DFT results

Formula	Symmetry	System	Method	Remark	300 K Seebeck coefficient when doped to 1e+18 carriers per cubic centimeter [μV/K]	300 K Seebeck coefficient when doped to 1e+19 carriers per cubic centimeter [μV/K]	300 K Seebeck coefficient when doped to 1e+20 carriers per cubic centimeter [μV/K]	300 K Seebeck coefficient when doped to 1e+21 carriers per cubic centimeter [μV/K]
InSrAs	Pnma	free carriers (electrons)	r2SCAN with spin–orbit coupling	The undoped crystal's own electrons and holes change the coefficient by 10 μV/K or more up to 10²⁰ per cm³ at 300 K, up to 10²¹ at 600 K and up to 10²¹ at 900 K, and the second set's often at heavier doping and lower temperature too. Those values hang on the overlap, and on giving electrons and holes the same relaxation time. r2SCAN can close a real gap. HSE06 gives these bands no gap	-10	-10	-15	-23
ScY3O6	R-3	p-type carriers	HSE06 with spin–orbit coupling	The holes are so heavy that they may hop rather than move in bands, which the calculation assumes	770	572	375	182
TlCl2	I4_1/a	free carriers (electrons)	HSE06 with spin–orbit coupling	-	-629	-431	-239	-80
hydrohalite (NaCl·2H2O)	-	p-type carriers	HSE06 with spin–orbit coupling	The holes are so heavy that they may hop rather than move in bands, which the calculation assumes	792	594	395	196
BeMgS2	Cm	p-type carriers	HSE06 with spin–orbit coupling	-	555	359	176	62
Sc2CaO4	Fd-3m	free carriers (electrons)	r2SCAN with spin–orbit coupling	-	-540	-343	-158	-45
GeS	P2_1/m	p-type carriers	r2SCAN with spin–orbit coupling	The undoped crystal's own electrons and holes change the coefficient by 10 μV/K or more up to 10¹⁹ per cm³ at 600 K and up to 10¹⁹ at 900 K, and the second set's often at heavier doping and lower temperature too. Those values hang on the gap, and on giving electrons and holes the same relaxation time. r2SCAN usually makes a gap too narrow. HSE06 gives these bands a gap of 0.47 eV	368	186	64	62
LiGeNbO5	Pnma	holes	r2SCAN with spin–orbit coupling	-	692	494	298	120